Mo substituting for Si at the (110) twin boundary in MnP-type NiSi, substituting for Si 1.9 Å from the boundary plane, one solute atom per 0.68 nm² by DFT-r2SCAN (remark: not checked against measurements) => segregation energy relative to a substitutional site in bulk NiSi (negative = favorable segregation) -0.57 eV